Formula, Symmetry, System, Theory, Volume per atom [Å3/atom]
Cu2InGaSe4, I-4, -, r2SCAN+D3(BJ), 24.3
trigonal HgScRbBr₆, "P312, no. 149", -, r2SCAN, 36.9
Na2Ga2SSe3, C2, -, HISS, 25.3
monoclinic SnZrHfS₆, "Cm, no. 8", -, LDA, 21.5
Hg3ZnSe3Te, Pm, -, HSE06, 29.3
cubic Fe₅Mn, "F-43m, no. 216", at 5 GPa, r2SCAN+rVV10, 11.8
tetragonal Ga₂S₂Te, "I4₁md, no. 109", +1.5% uniaxial strain along [100], PET-OMAD-S (machine-learned potential), 25.3
rhombohedral ZnPtSrBa, "R3m, no. 160", -, r2SCAN+D3(BJ)-ATM, 34.7